Simulation summary

We ran PBE on the (11-20) SnP surface (P-3m1) (6.2 Å thick film) and found that its surface energy per unit area is 0.39 J m-2.
When the (100) Si3GeSn2 surface (Imm2) (8.2 Å thick hydrogen-passivated film) is calculated with PBEsol, the ionization potential is 4.49 eV.